{"formula": "ZrTiN₂", "sg": "P6̄m2, no. 187", "xc": "DFT-LDA", "density of states within about 0.2 eV of the Fermi level [states/eV per atom]": 0.263, "mean Fermi velocity [10⁵ m/s]": 5.401}
{"formula": "LaNi₂P₂", "sg": "I4/mmm, no. 139", "xc": "DFT (r2SCAN)", "density of states within about 0.2 eV of the Fermi level [states/eV per atom]": 0.391, "Drude plasma energy (mean over directions) [eV]": 4.040, "Drude plasma energy (in the basal plane) [eV]": 3.875, "Drude plasma energy (along c) [eV]": 4.353, "resistivity times mean free path, ρλ (mean over directions) [10⁻¹⁶ Ω m²]": 15.59, "resistivity times mean free path, ρλ (in the basal plane) [10⁻¹⁶ Ω m²]": 17.23}
{"formula": "AgAl", "sg": "P3̄m1, no. 164", "xc": "DFT (PBE)", "remark": "doubtful", "density of states within about 0.2 eV of the Fermi level [states/eV per atom]": 0.254}
{"formula": "B11 ZrAg", "sg": "P4/nmm", "case": "+2.4% uniaxial strain along [110]", "xc": "DFT-LDA", "density of states within about 0.2 eV of the Fermi level [states/eV per atom]": 0.558, "mean Fermi velocity [10⁵ m/s]": 4.797, "energy relative to the unstrained cell [meV/atom]": 5.302, "uniaxial stress, positive in tension [GPa]": 3.737}
{"formula": "TiHfCN", "sg": "P4/mmm", "xc": "DFT-LDA", "density of states within about 0.2 eV of the Fermi level [states/eV per atom]": 0.279, "mean Fermi velocity [10⁵ m/s]": 6.958}
{"formula": "Zr2Ni", "sg": "I4/mcm", "case": "at 6 GPa", "xc": "LDA (VWN)", "density of states within about 0.2 eV of the Fermi level [states/eV per atom]": 0.975}
{"formula": "L12 YPt3", "sg": "Pm-3m", "xc": "DFT (PBE)", "density of states within about 0.2 eV of the Fermi level [states/eV per atom]": 0.726, "mean Fermi velocity [10⁵ m/s]": 3.921}
{"formula": "fluorite-type AuGa₂", "case": "uniaxial strain ε = +3% along [001]", "xc": "DFT (r2SCAN)", "density of states within about 0.2 eV of the Fermi level [states/eV per atom]": 0.294, "mean Fermi velocity [10⁵ m/s]": 11.46, "Drude plasma energy (mean over directions) [eV]": 7.787, "Drude plasma energy (in the basal plane) [eV]": 7.629, "Drude plasma energy (along c) [eV]": 8.094, "resistivity times mean free path, ρλ (mean over directions) [10⁻¹⁶ Ω m²]": 10.38}